Task: estimate the r²SCAN+rVV10 result for orthorhombic In₂MgNaBr₅ in Cmc2₁, no. 36.
Answer: abs(C_Q) for Mg 1.04 MHz and highest Mg NQR frequency 0.278 MHz